r2SCAN-D4/SMD//B3LYP-D4 with no outer waters gives the aqueous conversion of [NiCl(H2O)5]²⁺ (octahedral, doublet) to [NiCl(H2O)5]²⁺ (octahedral, quartet) (remark: not checked against measurements; spin-contaminated) a ΔG° at 25 °C of 28.0 kJ mol⁻¹.